First-principles data

Sr4Au2N (I4/mmm)
functional: PET-OMat-S (machine-learned potential)
bulk elastic modulus: 36 GPa

monoclinic CdZn$_3$SeTe$_2$S (Pm, no. 6)
functional: PET-MAD-S 1.6 (machine-learned potential)
bulk elastic modulus: 52 GPa

hexagonal WMoTiC$_3$ (P-6, no. 174)
functional: PET-OMat-S (machine-learned potential)
bulk elastic modulus: 299 GPa

orthorhombic TaNiGe (Pnma, no. 62)
functional: r²SCAN
bulk elastic modulus: 218 GPa

monoclinic Ta$_3$Ge$_5$As (C2, no. 5)
functional: r²SCAN
bulk elastic modulus: 160 GPa

TiSiN2O (Cc)
functional: PBEsol
bulk elastic modulus: 107 GPa

Al4Si3GeP4 (Cm)
functional: PBEsol
bulk elastic modulus: 85 GPa

tetragonal aluminium thiophosphate (I-4, no. 82)
functional: rev-vdW-DF2
bulk elastic modulus: 29 GPa

NiAs-type baria (P6$_3$/mmc, no. 194)
functional: r²SCAN
bulk elastic modulus: 75 GPa
expt.: BaO (Fm-3m): bulk modulus = 70.7 GPa (298 K, adiabatic)

tetragonal CaZnAsF (P4/nmm, no. 129)
functional: PBEsol
bulk elastic modulus: 65 GPa

cubic Be$_5$Zn (F-43m, no. 216)
functional: MACE-MPA-0 (machine-learned potential)
bulk elastic modulus: 119 GPa

ScIn4N5 (I4/m)
functional: PBEsol
bulk elastic modulus: 184 GPa

Au2AgZn (P4/mmm)
functional: PBEsol
bulk elastic modulus: 143 GPa

half-Heusler HfCoBi (F-43m, no. 216)
functional: r²SCAN
bulk elastic modulus: 137 GPa

orthorhombic SrAg$_2$GaGe (Imm2, no. 44)
functional: PET-MAD-S 1.6 (machine-learned potential)
bulk elastic modulus: 61 GPa

hcp Rh (P63/mmc)
functional: r²SCAN
bulk elastic modulus: 281 GPa
expt.: Rh (fcc, Fm-3m): bulk modulus = 271 GPa

tetragonal Ra$_2$MgF$_6$ (I4/mmm, no. 139)
functional: PBEsol
bulk elastic modulus: 63 GPa

In2GaSb2As (P3m1)
functional: PET-OMAD-S (machine-learned potential)
bulk elastic modulus: 45 GPa

V4As2CN (P-3m1)
functional: PET-OMAD-S (machine-learned potential)
bulk elastic modulus: 203 GPa

trigonal RbKZn$_2$P$_2$ (P-3m1, no. 164)
functional: PBEsol
bulk elastic modulus: 40 GPa

hexagonal MoCoSi (P-62m, no. 189)
functional: PBEsol
bulk elastic modulus: 260 GPa

orthorhombic HgMg$_3$S$_2$Se$_2$ (Pmm2, no. 25)
functional: PET-OMat-S (machine-learned potential)
bulk elastic modulus: 48 GPa

trigonal Pt$_2$CuGa$_2$ (P-3m1, no. 164)
functional: HSE06
bulk elastic modulus: 152 GPa

trigonal HgZn$_5$S$_4$Se$_2$ (P3m1, no. 156)
functional: PET-OMat-S (machine-learned potential)
bulk elastic modulus: 60 GPa

tetragonal K$_4$IClBr$_2$ (I-4, no. 82)
functional: PET-OMat-S (machine-learned potential)
bulk elastic modulus: 9 GPa

PdCu7 (Fm-3m)
functional: PBEsol
bulk elastic modulus: 173 GPa

orthorhombic Sc$_2$Mn$_2$CoNi$_3$ (Fmmm, no. 69)
functional: PBEsol
remark: doubtful: it relaxed to a cell whose proportions differ from the given one's by over 8%
bulk elastic modulus: 144 GPa

tetragonal ZrIn$_2$Si (I4/mmm, no. 139)
functional: PBEsol
bulk elastic modulus: 99 GPa

Y6P3Te2S (C2/m)
functional: PBEsol
bulk elastic modulus: 83 GPa

hexagonal KTlSi (P-6m2, no. 187)
functional: PBEsol
bulk elastic modulus: 26 GPa

monoclinic Cu$_2$Al$_2$Te$_3$S (C2, no. 5)
functional: PET-OMat-S (machine-learned potential)
bulk elastic modulus: 56 GPa

rhombohedral Ba$_2$Mg$_3$Si (R-3m, no. 166)
functional: PBEsol
bulk elastic modulus: 32 GPa